Calculations on manganese disulfide (MnS2) (No. 58) (+0.75% strain applied along the [100] axis) with AM05 yield a net spin moment of 0.00 Bohr magnetons per atom.